Simulation summary

amorphous La39Hf33Zr28 oxynitride with 43% N
functional: r2SCAN+rVV10
remark: a learned potential made the glass
⟨Z*⟩ of Hf: 4.52 e
⟨Z*⟩ of La: 4.20 e
⟨Z*⟩ of N: -3.34 e
⟨Z*⟩ of O: -2.73 e
⟨Z*⟩ of Zr: 4.74 e

amorphous Al₀.₈₅Sc₀.₁₅O₀.₆N₀.₆
functional: r2SCAN+rVV10
remark: a learned potential made the glass
⟨Z*⟩ of Al: 2.63 e
⟨Z*⟩ of N: -2.44 e
⟨Z*⟩ of O: -2.13 e
⟨Z*⟩ of Sc: 3.36 e

amorphous Si₀.₉₅B₀.₀₅O₀.₀₇N₁.₂₇
functional: r2SCAN+rVV10
remark: a learned potential made the glass
⟨Z*⟩ of B: 2.14 e
⟨Z*⟩ of N: -2.44 e
⟨Z*⟩ of O: -2.03 e
⟨Z*⟩ of Si: 3.30 e

amorphous Si₀.₅₃Ca₀.₄₇O₀.₈₁N₀.₄₈
functional: r2SCAN+rVV10
remark: a learned potential made the glass
⟨Z*⟩ of Ca: 2.39 e
⟨Z*⟩ of N: -2.31 e
⟨Z*⟩ of O: -1.97 e
⟨Z*⟩ of Si: 2.99 e

amorphous HfO₂-Nb₂O₅ (molar ratio 97.4:2.6)
functional: r2SCAN+rVV10
remark: a learned potential made the glass
⟨Z*⟩ of Hf: 5.08 e
⟨Z*⟩ of Nb: 5.62 e
⟨Z*⟩ of O: -2.52 e

amorphous ZnO-Ga₂O₃ (molar ratio 68.4:31.6)
functional: r2SCAN+rVV10
remark: a learned potential made the glass
⟨Z*⟩ of Ga: 2.86 e
⟨Z*⟩ of O: -1.98 e
⟨Z*⟩ of Zn: 2.10 e

amorphous Si₀.₆₈Al₀.₂₆B₀.₀₆O₀.₈₃N₀.₆₈
functional: r2SCAN+rVV10
remark: a learned potential made the glass
⟨Z*⟩ of Al: 2.75 e
⟨Z*⟩ of B: 2.00 e
⟨Z*⟩ of N: -2.19 e
⟨Z*⟩ of O: -1.86 e
⟨Z*⟩ of Si: 3.19 e

amorphous ZnO-SnO₂ (40 mol% SnO₂, balance ZnO)
functional: r2SCAN+rVV10
remark: a learned potential made the glass
⟨Z*⟩ of O: -2.08 e
⟨Z*⟩ of Sn: 4.01 e
⟨Z*⟩ of Zn: 2.17 e

amorphous Se₇₉As₂₁
functional: r2SCAN+rVV10
remark: a learned potential made the glass
⟨Z*⟩ of As: 1.64 e
⟨Z*⟩ of Se: -0.43 e

amorphous Si₀.₅₉Al₀.₂₅La₀.₁₆O₁.₁₅N₀.₄₃
functional: r2SCAN+rVV10
remark: a learned potential made the glass
⟨Z*⟩ of Al: 2.70 e
⟨Z*⟩ of La: 3.98 e
⟨Z*⟩ of N: -2.26 e
⟨Z*⟩ of O: -1.93 e
⟨Z*⟩ of Si: 3.20 e

amorphous Al₂O₃-B₂O₃ (molar ratio 79:21)
functional: r2SCAN+rVV10
remark: a learned potential made the glass
⟨Z*⟩ of Al: 2.78 e
⟨Z*⟩ of B: 2.23 e
⟨Z*⟩ of O: -1.78 e

amorphous Si48Se52
functional: r2SCAN+rVV10
remark: a learned potential made the glass
⟨Z*⟩ of Se: -1.25 e
⟨Z*⟩ of Si: 1.36 e

amorphous Si₀.₆La₀.₂₄B₀.₁₆O₀.₈₁N₀.₆₆
functional: r2SCAN+rVV10
remark: a learned potential made the glass
⟨Z*⟩ of B: 1.99 e
⟨Z*⟩ of La: 3.99 e
⟨Z*⟩ of N: -2.37 e
⟨Z*⟩ of O: -2.04 e
⟨Z*⟩ of Si: 3.22 e

amorphous Al₂O₃-GeO₂-B₂O₃ (molar ratio 68.1:23:8.8)
functional: r2SCAN+rVV10
remark: a learned potential made the glass
⟨Z*⟩ of Al: 2.83 e
⟨Z*⟩ of B: 2.24 e
⟨Z*⟩ of Ge: 3.48 e
⟨Z*⟩ of O: -1.83 e

amorphous Se₆₅Te₂₂Ge₁₃
functional: r2SCAN+rVV10
remark: a learned potential made the glass
⟨Z*⟩ of Ge: 2.43 e
⟨Z*⟩ of Se: -0.74 e
⟨Z*⟩ of Te: 0.74 e

amorphous Al₂O₃-Y₂O₃-HfO₂ (molar ratio 52.7:25.9:21.4)
functional: r2SCAN+rVV10
remark: a learned potential made the glass
⟨Z*⟩ of Al: 2.75 e
⟨Z*⟩ of Hf: 4.59 e
⟨Z*⟩ of O: -2.07 e
⟨Z*⟩ of Y: 3.68 e